Formula & Case & Method & Remark & Lower bound on log10 of the ratio of the uptake rate on bare Si to that on dried SiO$_{2}$ at 400 °C & Lower bound on log10 of the ratio of the uptake rate on bare Si to that on dried SiO$_{2}$ at 500 °C & Lower bound on log10 of the ratio of the uptake rate on bare Si to that on dried SiO$_{2}$ at 600 °C & Upper limit of log10 S at 400 °C (S = uptake rate on bare Si divided by that on dried SiO$_{2}$) & Upper limit of log10 S at 500 °C (S = uptake rate on bare Si divided by that on dried SiO$_{2}$) & Upper limit of log10 S at 600 °C (S = uptake rate on bare Si divided by that on dried SiO$_{2}$) \\
\hline
bare Si(100), with buckled dimers (p(2×2)) versus dried amorphous SiO2, with strained, exposed Si and 1.4 free OH per nm² & initial uptake of B2H6 with no inhibitor, precursor at 10 Pa & transition-state theory on rev-vdW-DF2//r2SCAN+rVV10 (no better than guessing on published processes) & this method missed its lab check on sticking probabilities; first steps on ideal surfaces, not a film's selectivity; one patch of a glass that a learned potential made; the limits are for a further step that takes 1 s or no time; the slab has a lower form; this approach missed its lab check on selectivity; uptake on bare Si may be too low & 0.5 & -1.2 & -2.6 & 5.0 & 6.1 & 5.8 \\